First-principles data

1. bare W(110) slab, surface W atom (bonded to 10 W, and to F of the adsorbate; level with the adsorbate-free surface's top heavy atom; one of 4 alike) beside intact adsorbed MoF6, adsorbed at an areal density of 0.88/nm²: r²SCAN on r²SCAN+rVV10 geometries (remark: partly dissociated, with a bond stretched by over 18%; at best metastable, as a reacted form is lower) Bader charge of W (ground state) 0.23 e, Bader charge of W (with the core hole, counting its charge) -0.32 e, range of the initial-state W 4f7/2 shifts over the like atoms (highest less lowest) 0.19 eV
2. near-surface H diffusion into the Si-terminated (112) slab of tetragonal MoSi2, 1.2 H/nm², most stable site at depth ≤ 2.15 Å → most stable site at 2.15–4.3 Å depth: BEEF-vdW on rescaled rev-vdW-DF2 geometries (remark: not checked against measurements) overall barrier (without zero-point energy) 0.29 eV
3. the aqueous cleavage of the Y-O bond of YCl2(H2O)-OY(OH)2(H2O) (a cluster model of Y2O3) by OH⁻, 3 further explicit waters, etchant at 1 mol/L, hydrolysis: ωB97M-V/SMD//B3LYP-D4 (remark: this method missed its lab check; rough, as its top isn't a saddle; the metal has fewer neighbors than in many solids, so may react far more easily than its film; the metal may hold too few waters; ωB97M-V's barriers on metals are below measured ones; forms with a further bridge, which can be much lower, were left out) gas-phase electronic part of the Gibbs energy barrier at 25 °C 44.3 kJ/mol, continuum solvation part of the Gibbs energy barrier at 25 °C 7.1 kJ/mol, zero-point part of the Gibbs energy barrier at 25 °C 3.2 kJ/mol, thermal enthalpy part of the Gibbs energy barrier at 25 °C -2.2 kJ/mol, entropic (-TΔS) part of the Gibbs energy barrier at 25 °C 4.2 kJ/mol
4. Mo(110)-(2×1) with 0.5 ML of O in threefold hollow sites, C atom (bonded to H and 2 O) of intact adsorbed HCOOH, adsorbed at an areal density of 0.89/nm²: PBEsol ΔSCF on r²SCAN+rVV10 geometries (remark: at best metastable, as a reacted form is lower) core-level C 1s binding energy (from the Fermi level, calibrated to one measured line) 287.34 eV
5. isolated neutral He–Mo atom pair, spin-polarized (unrestricted), lowest state found: scalar-relativistic LDA (remark: unlike r2SCAN's) net number of unpaired spins (0.4 Å apart) 2, net number of unpaired spins (0.7 Å apart) 0.00, net number of unpaired spins (0.8 Å apart) 0.00, net number of unpaired spins (0.9 Å apart) 2, net number of unpaired spins (1.4 Å apart) 4, net number of unpaired spins (1.5 Å apart) 4
6. near-interface V_O in a ZrO2/SiO2/Si(001) heterostructure, 2.2 Å into the amorphous SiO2 from interface 1, the upper (001) face of Si against SiO2, at a site bonded to 2 Si, Fermi level at the VBM of Si, against O2 molecules: HSE06 (remark: one site in one model; not checked against measurements) formation energy (charge 0) 5.47 eV
7. the gas-phase dissociative electron attachment e⁻ + FeI2 → FeI⁻ + I: B2GP-PLYP-D3(BJ)//ωB97X-D3(BJ) (remark: not checked against measurements) thermochemical threshold energy at 0 K 1.74 eV
8. amorphous Ga2O3, Ga atom (neighbours O at 1.87, 1.91, 1.91 and 2.00 Å; H at 1.74 Å; nearest metal Ga at 2.86 Å; 1.74 Å from the defect) at an O vacancy holding one H (charge +1; as H on metal; the missing O was bonded to 3 Ga; nearest metals Ga at 1.8 Å, Ga at 1.9 Å, Ga at 2.4 Å, Ga at 3.3 Å and Ga at 3.6 Å): HSE06 ΔSCF on r²SCAN geometries (remark: not checked against measurements; a learned potential made the glass; without the cell's charged background, about 0.2 eV higher per unit of positive charge) core-level Ga 2p binding-energy shift (relative to its element's mean in the defect-free film) 0.37 eV
9. wet-etch step in which HCl in water breaks the In-As bond of the InAs cluster model InCl2(H2O)-AsH2, 1 M pre-complexed etchant, +3 explicit H2O, new metal-ligand bond forms first: B3LYP-D4/C-PCM (remark: this method missed its lab check; the metal has fewer neighbors than in many solids, so may react far more easily than its film; the metal may hold too few waters; ωB97M-V's barriers on metals are below measured ones) Gibbs energy rise at 25 °C (between the two points that set ωB97M-V's barrier) 45.5 kJ/mol
10. the gas-phase reaction SnH2Cl2 → SnH2Cl + Cl: a collision-limit estimate on r²SCAN-D4//PBE0-D3(BJ) (remark: not checked against measurements) log10 of an upper bound on the high-pressure rate constant in s⁻¹ (200 °C) -24.4, log10 of an upper bound on the high-pressure rate constant in s⁻¹ (300 °C) -17.2, log10 of an upper bound on the high-pressure rate constant in s⁻¹ (400 °C) -12.1
11. CH3OH* → CH2OH* + H* on the Al-terminated Al3Ti(110) surface: optB88-vdW//rev-vdW-DF2 (remark: the same calculation in rev-vdW-DF2 missed its lab check) activation barrier from the adsorbed reactant 1.73 eV, energy of the transition state relative to the gas-phase reactant 1.02 eV
12. Ti5Si3 (P63/mcm, hexagonal), one O atom captured by the Ti monovacancy, the lowest of the inequivalent Ti sites, O next to 5 Ti, including the vacancy's formation, O taken from O2 gas, removed Ti referred to the pure element: RPBE on rescaled r²SCAN geometries (remark: not checked against measurements; a site further from the vacancy may bind it more) solution energy (without zero-point energy) -1.66 eV, solution energy (with zero-point energy from r2SCAN) -1.63 eV
13. IrO2 (P42/mnm, tetragonal), (110) single crystal, in-plane transport perpendicular to [001], fully diffuse surface scattering (p = 0): r²SCAN + a Boltzmann size-effect model (remark: not checked against measurements; its bulk resistivity comes from a calculation that missed its lab check) thin-film resistivity at 295 K (5 nm thick) 13.3 μΩ cm, thin-film resistivity at 295 K (10 nm thick) 10.6 μΩ cm, thin-film resistivity at 295 K (20 nm thick) 8.94 μΩ cm
14. the gas-phase ion-pair formation e⁻ + Si(vinyl)Cl3 → SiCl3⁻ + C2H3⁺ + e⁻: r²SCAN-D4//ωB97X-D3(BJ) (remark: not checked against measurements) thermochemical threshold energy at 0 K 10.00 eV
15. bare Ru(0001) versus methylated amorphous SiO2 (a model of SiOCH), with 2.8 Si-CH3 and 1.4 OH per nm², initial uptake of RuO4 after the inhibitor aniline (100 Pa; a full layer wherever it stays), precursor at 10 Pa: transition-state theory on rev-vdW-DF2//r²SCAN+rVV10 (no better than guessing on published processes) (remark: this method missed its lab check on sticking probabilities; first steps on ideal surfaces, not a film's selectivity; one patch of a glass that a learned potential made; the slab may have a lower form; this approach missed its lab check on selectivity; uptake on Ru(0001) may be too high; uptake on SiOCH is rough) log10 of the uptake rate on Ru(0001) over that on SiOCH (150 °C) 13.8, log10 of the uptake rate on Ru(0001) over that on SiOCH (250 °C) 11.9, log10 of the uptake rate on Ru(0001) over that on SiOCH (350 °C) 10.6
16. Y3Al5O12 garnet, point defect W_Y: r²SCAN with HSE06 band edges (remark: the carriers may be the host's own; a charge may not be stable) lowest stable charge -1 e